Mo2NbW (Immm, no. 71), (100) facet, 11.1 Å film by MS-B86bl => work function 3.89 eV
MgAu4CuAl2 (R-3m), (10-10) surface, 5.1 Å film by PBEsol (remark: doubtful: the cells may differ in a second way, such as a distortion that only some of them made, so their differences needn't come from the stated change) => work function 4.53 eV
Hf2S3TaTe3 (Cm, no. 8), isolated sheet, 2 layers by HSE06+D3(BJ) (remark: doubtful) => work function 4.67 eV
Cu4Y (I4/mmm, no. 139), (001) facet, 4.4 Å film by r2SCAN => work function 3.26 eV
BaCo2Ga5 (Immm, no. 71), (100) facet, 8.1 Å film by HSE06 => work function 3.71 eV
CaYAuAg (F-43m), (110) surface, 7.6 Å film by PBEsol => work function 3.15 eV
ordered Mg0.8Zn0.2Ag, slab cut parallel to the (110) plane, about 9 Å thick by MVS => work function 4.14 eV
Ir2Y5 (C2/c, no. 15), (001) facet, 7.1 Å film by PBEsol => work function 3.22 eV
C2HfTaV (R3m, no. 160), (11-20) facet, 7.8 Å film by r2SCAN+D3(BJ)-ATM => work function 3.25 eV
Pd8Cu2In (C2/m), (100) surface, 13.2 Å film by r2SCAN+SOC => work function 4.76 eV
AlCoRhRu (P3m1, no. 156), (11-20) facet, 5.4 Å film by HSE06 => work function 4.18 eV
ordered In0.6Ga0.4Te (I4/mmm, no. 139), (110) facet, 12.1 Å film by HSEsol => work function 4.62 eV